Simulation summary

At the revPBE+D3(BJ) level, AgTeSe2 [I4/mmm] (remark: doubtful: the cell and its end members may not have kept one structure) shows an energy relative to the composition-weighted average of AgTe3 and AgSe3 in their Im-3m forms of -20.73 meV atom⁻¹.